Computed values

At the HSE06 on r²SCAN geometries level, an O atom (bonded to 2 In, 1 Ga and 1 Zn; 2.93 Å from the defect) at an O vacancy holding one H (charge -1; as H on metal; the missing O was bonded to 1 In, 1 Ga and 1 Zn; nearest metals Zn at 2.0 Å, In at 2.1 Å, Ga at 2.2 Å, Ga at 2.6 Å and Ga at 2.9 Å) in amorphous InGaZnO4 (remark: such values missed their lab check; a learned potential made the glass; it may ionize in a larger cell; metals trap two of the electrons, and in HSE06 such forms are almost never as stable as charge +1; the sign means little, as η is near 1) shows a ¹⁷O quadrupole coupling C_Q (eQV_zz/h) of -2.67 MHz. At the DFT (r2SCAN) level, an O atom (bonded to 4 Zn; 2.70 Å from the defect) at interstitial H (charge -1; as H on metal; nearest metals Zn at 1.7 Å, In at 2.1 Å, Zn at 2.3 Å, Ga at 2.6 Å and In at 3.2 Å) in a-InGaZnO (In:Ga:Zn = 1:1:2) (remark: such values missed their lab check; a learned potential made the glass; usually not the lowest form at this charge) shows a ¹⁷O quadrupole coupling C_Q (eQV_zz/h) of -2.28 MHz and a η_Q of 0.62. According to HSE06 on r²SCAN geometries, an O atom (bonded to 2 In and 1 Ga; 2.89 Å from the defect) at an O vacancy holding two H (charge +2; as one H on metal and a hydroxyl; the missing O was bonded to 3 In; nearest metals In at 1.8 Å, In at 2.3 Å, In at 2.3 Å, In at 3.2 Å and In at 3.6 Å) in a-InGaZnO (In:Ga:Zn = 10:1:1) (remark: such values missed their lab check; a learned potential made the glass) has a ¹⁷O quadrupole coupling C_Q (eQV_zz/h) of 5.31 MHz. According to HSE06 on r²SCAN geometries, an O atom (bonded to 3 Ga at 1.87 to 1.99 Å) in amorphous Ga2O3 (defect-free, quenched sample 1) (remark: such values missed their lab check; a learned potential made the glass; the sign means little, as η is near 1) has a ¹⁷O quadrupole coupling C_Q (eQV_zz/h) of -3.15 MHz. At the DFT (r2SCAN) level, an O atom (bonded to 3 In and 1 Zn at 1.95 to 2.25 Å) in a-InGaZnO (In:Ga:Zn = 4:2:3) (defect-free, quenched sample 5) (remark: such values missed their lab check; a learned potential made the glass; the sign means little, as η is near 1) shows a ¹⁷O quadrupole coupling C_Q (eQV_zz/h) of -1.45 MHz and a η_Q of 0.92. At the LAK on r²SCAN geometries level, an O atom (bonded to 2 In and 1 Zn at 1.89 to 2.11 Å) in a-InGaZnO (In:Ga:Zn = 3:1:2) (defect-free, quenched sample 1) (remark: such values missed their lab check; a learned potential made the glass) shows a ¹⁷O quadrupole coupling C_Q (eQV_zz/h) of 3.09 MHz. According to LAK on r²SCAN geometries, an O atom (bonded to 3 In and 1 Ga; 3.37 Å from the defect) at interstitial H (charge +1; as a hydroxyl; nearest metals Ga at 2.4 Å, In at 2.7 Å, Ga at 2.8 Å, In at 2.9 Å and In at 3.1 Å) in amorphous In-Ga oxide (In:Ga = 1:1) (remark: such values missed their lab check; a learned potential made the glass; includes a lasting rearrangement of the glass) has a ¹⁷O quadrupole coupling C_Q (eQV_zz/h) of 1.79 MHz. According to DFT (r2SCAN), an O atom (bonded to 3 In; to 2 In and 1 Ga without the defect; 2.79 Å from the defect) at an O vacancy holding one H (charge -1; as H on metal; the missing O was bonded to 3 In and 1 Zn; nearest metals In at 1.7 Å, Zn at 2.1 Å, In at 2.5 Å, In at 2.6 Å and In at 3.4 Å) in a-InGaZnO (In:Ga:Zn = 5:1:3) (remark: such values missed their lab check; a learned potential made the glass; it may ionize in a larger cell; metals trap two of the electrons, and in HSE06 such forms are almost never as stable as charge +1) has a ¹⁷O quadrupole coupling C_Q (eQV_zz/h) of 5.90 MHz and a η_Q of 0.38. At the LAK on r²SCAN geometries level, an O atom (bonded to 2 In and 2 Zn at 2.00 to 2.17 Å) in amorphous In-Zn oxide (In:Zn = 5:1) (defect-free, quenched sample 2) (remark: such values missed their lab check; a learned potential made the glass) shows a ¹⁷O quadrupole coupling C_Q (eQV_zz/h) of -1.72 MHz. At the LAK on r²SCAN geometries level, an O atom (bonded to 3 In and 1 Zn; 3.84 Å from the defect) at interstitial H (charge -1; as H on metal; nearest metals In at 1.9 Å, In at 1.9 Å, In at 3.0 Å, In at 3.1 Å and In at 3.4 Å) in amorphous In-Zn mixed oxide with a molar In-to-Zn ratio of 2:1 (remark: such values missed their lab check; a learned potential made the glass; the structure isn't a minimum in HSE06; usually not the lowest form at this charge) shows a ¹⁷O quadrupole coupling C_Q (eQV_zz/h) of -2.43 MHz. According to LAK on r²SCAN geometries, an O atom (bonded to 1 Ga and 3 Zn; 3.58 Å from the defect) at interstitial H (charge +1; as a hydroxyl; nearest metals Ga at 2.4 Å, Zn at 2.4 Å, Zn at 2.4 Å, Zn at 2.7 Å and Zn at 2.9 Å) in amorphous Ga-Zn mixed oxide with a molar Ga-to-Zn ratio of 1:2 (remark: such values missed their lab check; a learned potential made the glass; includes a lasting rearrangement of the glass) has a ¹⁷O quadrupole coupling C_Q (eQV_zz/h) of -2.57 MHz. According to DFT (r2SCAN), an O atom (bonded to 2 In and 1 Ga; 2.72 Å from the defect) at interstitial H (charge +1; as a hydroxyl; nearest metals Ga at 2.5 Å, In at 2.6 Å, Zn at 2.7 Å, Ga at 2.9 Å and Ga at 3.3 Å) in a-InGaZnO (In:Ga:Zn = 1:3:2) (remark: such values missed their lab check; a learned potential made the glass) has a ¹⁷O quadrupole coupling C_Q (eQV_zz/h) of 5.55 MHz and a η_Q of 0.46.